Li<sub>2</sub>Cu<sub>5</sub>S<sub>5</sub> (C2, no. 5) was studied in r²SCAN, for the best-conducting or the mean polarisation, where its lowest plasmon energy (best-conducting or mean polarization) equals 2.01 eV. Within r²SCAN+rVV10, the (22-1) surface of MgCd3Sb2As6 (P1) (remark: may be polar) is found to have a γ<sub>surf</sub> of 0.66 J m⁻². Within DFT-LDA, a (111)-oriented CoTiTe surface (F-43m, no. 216) (ISPIN = 1) is found to have a γ<sub>surf</sub> of 0.81 J m⁻². Within r²SCAN, Zr<sub>2</sub>ZnIn<sub>3</sub> (Cmmm, no. 65) is found to have a r2SCAN resistivity of a square wire of width 8 nm at 300 K, including any spin-orbit correction of 29.8 μΩ·cm, a r2SCAN Drude scattering time τ of electrons at 300 K, including any SOC correction of 14.2 fs, an electron-phonon resistivity at 77 K in the Ziman approximation of 3.13 μΩ·cm, an unscreened plasma frequency (r2SCAN, spin-orbit corrected where applicable) of 4.26 eV, a relative increase in electron-phonon resistivity with temperature at 300 K in r²SCAN (spin-orbit correction included, if any) of 0.357 % per K and a r2SCAN electrical resistivity anisotropy ratio (max/min, including any SOC correction) of 1.94. SmMoO<sub>3</sub> (Pnma, no. 62) was studied in r²SCAN+U, where its shear modulus equals 72 GPa and its Young's modulus of elasticity equals 191 GPa. NaLi3CuAgSb2 (Pmm2) was studied in r²SCAN+rVV10, where its crystal density equals 5.41 g/cc, its formation energy with respect to competing phases equals 50 meV atom⁻¹ and its E<sub>coh</sub> equals 2.79 eV per atom. Within GGA-PBEsol, Ca<sub>3</sub>YO<sub>4</sub> (I4/mmm, no. 139) (wavelength: 633, thickness: 10) is found to have an a* (redness/greenness) of 54, a yellowness (b*) of 66, a CIELAB chroma C*<sub>ab</sub> of 85, a fraction of incident solar radiation absorbed by a flat surface of 42 %, a daylight transmittance at a film thickness of 10 nm of 97 % and a hyperbolic bandwidth of 0.00 eV. Within r²SCAN, Bi5GaF6 (R32) is found to have a crystal density of 7.83 g/cc, a formation energy with respect to competing phases of 231 meV atom⁻¹ and an E<sub>coh</sub> of 3.23 eV per atom.